First-principles data

Calculations on MgGaAlO$_{4}$ (P4$_{1}$22, No. 91) with r2SCAN yield a highest polar longitudinal frequency of 808 cm-1.

With r2SCAN, we obtain for Tb(SeO3)Cl (Pnma) a highest polar longitudinal frequency of 908 cm-1.

With r2SCAN, we obtain for NdOF (Pnma, No. 62) a highest polar longitudinal frequency of 588 cm-1.

With r²SCAN and r²SCAN+rVV10, we obtain for AgScP2Se6 (P-31c) a highest polar longitudinal frequency of 453 cm-1.

Calculations on MnPtF$_{6}$ (R$\bar{3}$, No. 148) with r²SCAN+U and HSE06 yield a highest polar longitudinal frequency of 637 cm-1.

With r2SCAN, we obtain for β-SbO$_{2}$ a highest polar longitudinal frequency of 797 cm-1.

Calculations on hexagonal BaCl$_{2}$ with r²SCAN and r²SCAN+rVV10 yield a highest polar longitudinal frequency of 231 cm-1.

Calculations on LuAlO3 (Pnma) with r2SCAN yield a highest polar longitudinal frequency of 758 cm-1.

With r²SCAN and r²SCAN+rVV10, we obtain for Ba3SrS4 (Cmmm) a highest polar longitudinal frequency of 268 cm-1.

With r²SCAN+U and HSE06, we obtain for Ba$_{2}$VO(PO$_{4}$)$_{2}$ (C2/c, No. 15) a highest polar longitudinal frequency of 1142 cm-1.

Calculations on Bi$_{3}$TiSbO$_{9}$ (P2$_{1}$, No. 4) with r2SCAN yield a highest polar longitudinal frequency of 841 cm-1.

Calculations on Bi$_{3}$SbSe$_{6}$ (P2$_{1}$/m, No. 11) with r²SCAN and r²SCAN+rVV10 yield a highest polar longitudinal frequency of 209 cm-1.

Calculations on Sn$_{3}$PS$_{4}$F$_{3}$ (R3, No. 146) with r2SCAN yield a highest polar longitudinal frequency of 561 cm-1.

With r²SCAN and HSE06, we obtain for CrAsS (P2$_{1}$3, No. 198) a highest polar longitudinal frequency of 359 cm-1.

Calculations on Ca$_{3}$ScRhO$_{6}$ (R$\bar{3}$c, No. 167) with r2SCAN yield a highest polar longitudinal frequency of 681 cm-1.

With r2SCAN, we obtain for Na$_{3}$SbO$_{3}$ (I$\bar{4}$3m, No. 217) a highest polar longitudinal frequency of 663 cm-1.

Calculations on VMo$_{2}$S$_{4}$ (C2/m, No. 12) with r²SCAN+U and HSE06 yield a highest polar longitudinal frequency of 386 cm-1.

Calculations on orthorhombic Cu$_{2}$ZnSiS$_{4}$ with r2SCAN yield a highest polar longitudinal frequency of 540 cm-1.

With r²SCAN and r²SCAN+rVV10, we obtain for HfP$_{2}$O$_{6}$F$_{2}$ (P$\bar{3}$m1, No. 164) a highest polar longitudinal frequency of 1298 cm-1.

With r2SCAN, we obtain for KBO$_{2}$ (R$\bar{3}$c, No. 167) a highest polar longitudinal frequency of 1513 cm-1.

With r²SCAN and HSE06, we obtain for CuMg$_{5}$O$_{6}$ (C2/m, No. 12) a highest polar longitudinal frequency of 714 cm-1.

Calculations on La$_{2}$CoGeO$_{6}$ (P2$_{1}$/c, No. 14) with r²SCAN+U and HSE06 yield a highest polar longitudinal frequency of 667 cm-1.

With r²SCAN and r²SCAN+rVV10, we obtain for Sr2CaSnSe4 (P2/m) a highest polar longitudinal frequency of 227 cm-1.

Calculations on NiSnF$_{6}$ (R$\bar{3}$, No. 148) with PBEsol+U yield a highest polar longitudinal frequency of 623 cm-1.